Calculated properties

When SrPdCuSn2 (I-4m2) is calculated with DFT-r2SCAN, the ρλ figure of merit along the worst transport axis is 13.6 ×10⁻¹⁶ Ω m². When CaMn2Cm2Ti2O12 (P1) is calculated with r2SCAN+U shifted to the HSE06 gap, the refractive index extrapolated to infinite wavelength is 2.39, the ε_∞ is 5.70, the real part of the complex refractive index at 589 nm is 2.51, the long-wavelength Δn is 0.041, the birefringence at a wavelength of 589 nm is 0.048 and the Abbe number V_d is 14.